DFT results

formula	symmetry	case	theory	remark	calculated smallest direct gap [eV]
cubic BiRb₃	-	(110) surface, thickness t = 15.8 Å	HSE06	-	0.362
ordered In₀.₄Ga₀.₆As₀.₄Sb₀.₆	Imm2	(100) surface, thickness t = 4.3 Å	HISS	-	1.368
AlCl₃	R3̄	atomically thin sheet, number of layers: 2	rVV10	-	5.285
Cs₃ClBr₂	P3̄m1	(101̄0) surface, thickness t = 8.7 Å	HISS	-	4.585
ordered In₀.₆Al₀.₄P₀.₈As₀.₂	Imm2	(010) surface, thickness t = 8.1 Å	HSE12	-	2.381
SnTiHfS₆	R3	atomically thin sheet, number of layers: 2	LDA	doubtful: the cells may differ in a second way, such as a distortion that only some of them made, so their differences needn't come from the stated change	0.781
WSb₂S	C2/m	(110) surface, thickness t = 12.5 Å	r2SCAN+SOC	doubtful: the gap is so narrow that the bands may be crossed or inverted	0.176
CsLiTeCl6	P312	-	HSE06	-	3.957
RbNaZnS2	C2/c	(100) surface, 10.1 Å film	MS1	-	2.098
SnTa₂O₆	C2/m	(010) surface, thickness t = 7.7 Å	HISS	-	4.062
MgCu2SiSSe3	Cm	(010) surface, 11.9 Å film	HSE06	-	2.622
ordered Sr₀.₇₅Ca₀.₂₅S	P4/mmm	(110) surface, thickness t = 5.9 Å	PBEsol	-	2.572
Sb6Se2Te7	Cm	sheet, 1 layer	HSE06+D3	-	1.216
AlIn₂P₃	Cmc2₁	(010) surface, thickness t = 10.5 Å	HSE12s	-	2.086
roterbärite (BiPdCuSe₃)	-	(010) surface, thickness t = 11.9 Å	HSE06	-	1.006
Cd₃PbSe₂Te₂	Amm2	(010) surface, thickness t = 15.1 Å	HSEsol	-	2.148